DFT results

Q: What does PBE give for K4AgAuP2 [Cm, monoclinic]?
A: The m_e* is 0.29 m_0.

Task: estimate the PBEsol result for an ultrathin sheet of HfZrSn2Se8 (+1.5% biaxial strain in its plane).
Answer: strain-induced change in total energy 3.459 meV per atom and avg. in-plane σ_2D (tension > 0) 1.032 N/m

Task: estimate the PBEsol result for PdPtSeTe [Pmm2, orthorhombic].
Answer: avg. Fermi velocity v_F 3.949 10⁵ m/s

Task: estimate the PBE result for Hf2Pd [I4/mmm, tetragonal].
Answer: average DOS within approximately ±0.2 eV of the Fermi level 0.643 states/eV per atom and avg. Fermi velocity v_F 4.539 10⁵ m/s